At the DFT (LDA) level, Mg$_6$SnO$_8$ in Fm$\bar{3}$m shows a calculated maximum gap around the Fermi energy of 3.868 eV and a calculated HOMO-LUMO energy gap ΔE$_{HL}$ of 3.868 eV.